When the appearance of H⁺ from gaseous MoHF3 under electron impact (co-products: MoF3 + 2 e⁻) is calculated with r2SCAN-D4//ωB97X-D3(BJ) (remark: not checked against measurements), the Eth (thermochemical, 0 K) is 16.14 eV. When the reaction AsH3 → AsH2* + H* on Si0.5Ge0.5(100)(2×1) at 1 ML Cl coverage (one Cl on each dimer atom) (supercell area 1.22 nm², p_gas = 10 Pa) is calculated with transition-state theory on rev-vdW-DF2//r2SCAN+rVV10 (remark: this method missed its lab check on sticking probabilities; one random arrangement of the alloy; the product can fall back, so it assumes a further step that takes 1 s; with estimated vibrations), the log10 of the site-normalised net rate (s⁻¹) at 150 °C, parallel reactions not considered is -16.5, the log10 of the site-normalised net rate (s⁻¹) at 250 °C, parallel reactions not considered is -15.7, the log10 of the site-normalised net rate (s⁻¹) at 350 °C, parallel reactions not considered is -15.2 and the log10 of the site-normalised net rate (s⁻¹) at 450 °C, parallel reactions not considered is -14.9. When the H–Ba pair (neutral atoms, isolated) (collision: head-on, energy: CM frame, electronic state: lowest found) is calculated with scalar-relativistic LDA (remark: not checked against measurements), the classical turning point at 1 eV is 1.441 Å, the classical turning point at 3 eV is 1.319 Å, the classical turning point at 10 eV is 1.092 Å, the classical turning point at 30 eV is 0.844 Å, the classical turning point at 100 eV is 0.581 Å and the classical turning point at 300 eV is 0.3741 Å. We ran B2GP-PLYP-D3(BJ)//ωB97X-D3(BJ) on the gas-phase ion-pair formation e⁻ + benzotriazole → C6H4N3⁺ (SMILES c1ccc2c(c1)[N]N=N2) + H⁻ + e⁻ (remark: not checked against measurements; a ground state's spin is unsure) and found that its Eth (thermochemical, 0 K) is 12.97 eV. When the breaking of the Si-C bond by H2O attack on SiF3-CH3 (a molecular model of low-k organosilicate) in aqueous media (microsolvated by 4 additional waters, in pure water, associative channel) is calculated with ωB97M-V/SMD//B3LYP-D4 (remark: this method missed its lab check), the electronic energy change from the isolated reactants to the product complex is -120.6 kJ mol⁻¹. When gaseous Mo(CO)4(PF3) (name: tetracarbonyl(trifluorophosphine)molybdenum) is calculated with ωB97X-D3(BJ), the charge on the Mo atom from Hirshfeld population analysis (HPA) is 0.22 e, the algebraically smallest Hirshfeld charge of an individual carbon monoxide ligand is -0.12 e, the maximum Hirshfeld partial charge among the CO ligands is -0.02 e and the Hirshfeld partial charge on PF₃ is -0.01 e. When the loss of one H atom from adsorbed 2,4-pentanedionate to give CH3C(O)CC(CH3)O(a) and H(a) on Ir(111) (acac: acetylacetonate) is calculated with r2SCAN+rVV10//rev-vdW-DF2 (remark: not checked against measurements), the reaction energy with each species adsorbed separately is -0.48 eV. We ran r2SCAN on interstitial oxygen near the interface between amorphous Al2O3 and the underlying amorphous InGaZn4O7 (1.4 Å into the amorphous Al2O3 from interface 2, bonded to 2 Al + 1 In at charge +1, bonded to 2 Al + 1 In at charge -2, Fermi level at the VBM of amorphous InGaZn4O7, against O2 molecules) (remark: one site in one model; the defect moves or rebonds away from this site; not checked against measurements) and found that its ΔHf (q = 0) is 1.06 eV. We ran r2SCAN+rVV10 on perovskite SrHfO3 with 1 Y for Hf and 1 F for O in 8 formula units (lowest arrangement found, stress-free, space group P1) (remark: not checked against measurements) and found that its normalized projection of the VBM onto O atoms is 0.85, its normalized projection of the VBM onto Y atoms is 0.10, its Hf contribution to the conduction band minimum is 0.85, its Sr contribution to the conduction band minimum is 0.10 and its O contribution to the conduction band minimum is 0.05. We ran rev-vdW-DF2 on CH3C(CH2)NCHC adsorbed on Ni-terminated δ-Ni2Si(100) (axes b < a < c) (remark: this method missed its lab check; the surface itself rearranges) and found that its ΔEf (vs. CH4(g), NH3(g), H2(g)) is 5.54 eV. We ran HSE06 on Mg/Ta co-substituted wurtzite GaN with cation-site fractions of 8.33% Mg and 4.17% Ta (no applied stress, one SQS realization with cell contents Ga42Mg4Ta2N48) (remark: not checked against measurements) and found that its a-axis lattice constant is 3.211 Å and its c-axis lattice parameter is 5.195 Å. When the reaction CH3Cl* → CH3* + Cl* on Si-terminated tetragonal MoSi2(112) is calculated with rev-vdW-DF2, the d(C–Cl) at the transition state for the bond being cleaved is 2.30 Å, the transition-state imaginary-mode wavenumber with immobile slab atoms, sign dropped is 332 cm-1, the Q_ads^TS (Bader, net) is -0.35 e and the zero-point energy contribution to the forward activation barrier is -0.07 eV. We ran PBEsol ΔSCF on r2SCAN+rVV10 geometries on a C atom (bonded to 3 H and Ga; one of 3 alike) of intact adsorbed GaMe3 on alpha-quartz SiO2(0001) bearing 9.7 geminal silanol groups per square nanometer (at a coverage of 0.70/nm²) (remark: its lab check passed, but had no case like this) and found that its C 1s XPS binding energy referred to the vacuum level of the surface before adsorption and calibrated to a single measured peak is 288.77 eV. When N_O in tetragonal BaTiO3 (2c site, 2-fold coordinated by titanium, average site–Ti distance 1.99 Å) is calculated with DD-RSH-CAM (remark: the perfect host is probably unstable at 0 K), the shortest N–O bond length, q = +2 is 1.33 Å, the displacement of N from the lattice site in charge state +2 is 0.21 Å, the shortest N–Ti bond length, q = -1 is 1.86 Å and the displacement of N from the lattice site in charge state -1 is 0.03 Å. We ran CCSD(T)//ωB97X-D3(BJ) on the ionizing electron–AlH3(NH3) collision in the gas phase that yields the AlH3 cation, a neutral NH3 fragment and 2 free electrons (remark: not checked against measurements) and found that its Eth (thermochemical, 0 K) is 11.59 eV. We ran RPBE//rev-vdW-DF2 on the reaction CH2C(O)CHNC* → CH2C(CH)O* + CN* on Cu(111) and found that its reaction barrier measured from the adsorbed reactant is 1.15 eV.